Calculated properties

Q: What does strained cells' levels (r²SCAN, without spin-orbit coupling) give for LiMgSb [P4/nmm] (temperature: 900, bands: hse06, carriers: holes, doping: 19)?
A: The hole deformation potential Ξ_h is 3.5 eV.

Task: estimate the r²SCAN result for ordered Al2Ge0.5Si0.5As2 [Pmn21].
Answer: phonon thermal conductivity κ_ph in the direction where it is highest, from the Boltzmann equation with r2SCAN at 300 K 76.81 W/mK

Q: What does HSE give for Be2PdS3 [P-4m2]?
A: The magnetic moment is 0.0 μB per atom.

Task: estimate the r²SCAN result for K2BaBeI4Br2 [Cmc21].
Answer: cell volume per atom 41 Å^3/atom